{"compound": "short-circuited VN(111)/wz-Ga0.67Sc0.33N(0001)/VN(111) heterostructure with each electrode terminated by its V plane", "system": "8 cation planes thick, ordered alloy with zigzag chains of the rarer cation, rock-salt VN strained to fit the film, single domain, at the interface that the polarization points away from", "method": "r²SCAN+rVV10", "remark": "not checked against measurements; an interface reacted", "number of contacts per unit area between film Sc and electrode V atoms [per nm²]": 10.6, "minimum d(Sc–V) across the interface (film Sc, electrode V) [Å]": 2.86, "interatomic distance averaged over Sc(film)···V(electrode) contacts [Å]": 2.92}